First-principles data

According to DD-PBE0 on HSE06 geometries, a Co atom occupying a Zr lattice site in monoclinic O2Zr (P2_1/c) (charge -2, spin 3/2, about C1 symmetry, nucleus: Zr with 7 O at 1.97 to 2.34 Å, 3.85 Å from the atom with the most spin) has a ∫(ρ↑ − ρ↓) dV over the atom's Voronoi cell of 0.005 electrons.
At the PBEsol on HSE06 geometries level, a pair made of Au on a lattice site and Al on a lattice site in diamond cubic Si (charge 0, spin 1, about C3v symmetry, nucleus: Si with 4 Si at 2.34 to 2.36 Å, 3.91 Å from the atom with the most spin, mean of 6 alike) (remark: the ground state is unsure) shows a ∫(ρ↑ − ρ↓) dV over the atom's Voronoi cell of 0.035 electrons.
At the r2SCAN on HSE06 geometries level, a pair made of a Ta atom occupying a Hf lattice site and a Sr atom occupying a Hf lattice site in ordered Hf0.5Zr0.5O2 (Pc) (polar orthorhombic phase, Hf and Zr in alternate (001) planes, charge -2, spin 1/2, about C1 symmetry, nucleus: Zr with 7 O at 2.07 to 2.23 Å, 3.44 Å from the atom with the most spin) shows a ∫(ρ↑ − ρ↓) dV over the atom's Voronoi cell of 0.018 electrons.
At the HSE06 level, a pair made of a N atom occupying a C lattice site and a Cl atom occupying a C lattice site in 4H-CSi (4H polytype, charge -1, spin 1/2, on the hexagonal site of C and the hexagonal site of C, about C1 symmetry, nucleus: Si with 4 C at 1.88 to 1.89 Å, 2.68 Å from the atom with the most spin) shows a ∫(ρ↑ − ρ↓) dV over the atom's Voronoi cell of 0.061 electrons, a spin-up minus spin-down s occupation in the atom's PAW sphere of 0.003 electrons, an atomic p spin population ρp (PAW sphere) of 0.003 electrons and a d-projected spin magnetization within the atom's PAW sphere of 0.014 electrons.
According to r2SCAN on HSE06 geometries, W on Hf's site next to interstitial O in monoclinic HfO2 (P21/c) (charge +1, spin 1/2, about C1 symmetry, nucleus: Hf with 8 O at 2.05 to 2.36 Å, 2.11 Å from the atom with the most spin) (remark: this charge is never the stable one) has a ∫(ρ↑ − ρ↓) dV over the atom's Voronoi cell of -0.014 electrons.
At the r2SCAN on HSE06 geometries level, a pair made of N on a lattice site and Be on a lattice site in C (Fd-3m) (charge 0, spin 1/2, about Cs symmetry, nucleus: C with 3 C at 1.49 to 1.51 Å and 1 Be at 1.77 Å, with the most spin) shows a ∫(ρ↑ − ρ↓) dV over the atom's Voronoi cell of 0.310 electrons.
At the PBEsol on HSE06 geometries level, antisite P on the Ga sublattice in cubic GaP (charge +1, spin 1/2, about C3v symmetry, nucleus: Ga with 4 P at 2.34 to 2.36 Å, 2.34 Å from the atom with the most spin, mean of 3 alike) shows a ∫(ρ↑ − ρ↓) dV over the atom's Voronoi cell of 0.014 electrons.